Simulation summary

transition-state theory on r2SCAN+rVV10 gives the reaction HfCp2Me2 → C12H15Hf* + H* (by C-H scission; HfCp2Me2 = bis(cyclopentadienyl)dimethylhafnium) on clean Ru(0001) (cell footprint 1.01 nm², gas pressure set to 10 Pa) (remark: this method missed its lab check on sticking probabilities; a lower path may exist; assumes that the H is carried off; with estimated vibrations) a lg(r_net / s⁻¹) per site, competing pathways excluded, T = 150 °C of 4.1, a lg(r_net / s⁻¹) per site, competing pathways excluded, T = 250 °C of 4.1, a lg(r_net / s⁻¹) per site, competing pathways excluded, T = 350 °C of 4.1 and a lg(r_net / s⁻¹) per site, competing pathways excluded, T = 450 °C of 4.0.
r2SCAN gives an O vacancy (charge +1; the missing O was bonded to 4 Zn; nearest metals Zn at 1.8 Å, Zn at 2.1 Å, Zn at 2.3 Å, Zn at 2.5 Å and Zn at 3.4 Å) in Ga-Zn-O in the amorphous phase (Ga:Zn at. ratio 1:5) (remark: not checked against measurements; a learned potential made the glass; this form is never the stable one in HSE06) a standard deviation of the complete electron paramagnetic resonance line shape from hyperfine coupling to indium, gallium and hydrogen nuclei of 1.8 mT, an RMS field spread σ_B of the whole In, Ga and H EPR hyperfine pattern about its center of gravity (largest single-nucleus contribution excluded) of 0.7 mT and a spin participation ratio (as a fraction of a cell of about 150 atoms) of 0.084.
r2SCAN+rVV10 gives a freestanding (110)-oriented tetragonal HfO2 (P42/nmc) thin film with a thickness of 6 cation layers (planes indexed using lattice constants 3.6, 3.6, 5.2 Å, surface oxygen replaced by NH, 2 on each face of the 26 Å² cell) (remark: not checked against measurements; it may have no barrier to the lower form; only metastable) a specific surface energy (mean of both faces, relative to the crystal and free NH3 and H2O at 0 K) of 3.49 J/m², an E_form referenced to monoclinic P21/c bulk and free molecular NH3 and H2O at 0 K of 1070.9 meV per cation and a relative energy (vs. this slab's lowest-energy structure found) of 136 meV per cation.
r2SCAN+rVV10//rev-vdW-DF2 predicts that CCHCHCHCC adsorbed on the Si-terminated (112) surface of tetragonal WSi2 (remark: the same calculation in rev-vdW-DF2 missed its lab check) has a ΔE_form (ref. CH4(g) and H2(g)) of 8.38 eV.
HSE06//r2SCAN+rVV10 gives the removal of one surface atom as NH3(g) on initially bare AlN(10-10), after adsorbing 9.7 HCl per nm² (0.93 nm² cell) (remark: not checked against measurements; a rebuilt layer, which a real surface needn't reach; an upper bound) an energy required for removal at the least strongly held site found, any ligands being taken from the surface of 2.13 eV.
r2SCAN+rVV10 gives a free-standing (-111) film of 5 cation layers cut from monoclinic (P21/c) ZrO2 (with 1 HF taken up on each face per 44 Å² cell) (remark: not checked against measurements; sensitive to the arrangement of H; the k-mesh can miss a band edge) a χ (bulk CBM, two-surface average) of 2.60 eV.
CCSD(T)//ωB97X-D3(BJ) predicts that the gas-phase dissociative electron attachment e⁻ + GeMe3Br → GeMe3 + Br⁻ (remark: not checked against measurements) has a minimum energy thermochemically required for the reaction at 0 K of 0.62 eV.
LDA gives wurtzite AlN alloyed with Gd at 8.33% of the cation sites ((0001) film, equibiaxial strain +3%, one SQS realization (Al44Gd4N48), single polarization domain) (remark: not checked against measurements) an elastic stiffness C11 of 306 GPa, an elastic stiffness C12 of 109 GPa, an elastic stiffness C13 of 114 GPa, an elastic stiffness C33 of 246 GPa and an elastic stiffness C44 of 115 GPa.